AlN(10-10), with one F on each top Al and one H on each top N, recoil ejection of AlF from the surface, kick along the outward normal to the group AlF as a whole, which has 3 Al-N bonds to the surface and whose Al lies 1.56 Å below the highest atom, 0.93 nm² cell at 0 K by r²SCAN molecular dynamics (remark: not checked against measurements) => estimated residual outward kinetic energy of AlF after escape, for a recoil energy of 14.74 eV 0.50 eV, estimated residual outward kinetic energy of AlF after escape, for a recoil energy of 16.61 eV 3.27 eV